{"formula": "In on the P site near the interface of Al2O3 on In-terminated InP(001)", "case": "7.8 Å into the InP from interface 2, the lower cation-terminated (001) face of InP against Al2O3, at a site bonded to 4 In", "xc": "TASK", "remark": "one site in one model; one charge is only metastable; includes a wider rearrangement of the stack; its depth differs with its charge; the same calculation in HSE06 missed its lab check", "thermodynamic charge-state transition energy (+4/+2) from the valence band top of InP [eV]": -0.10}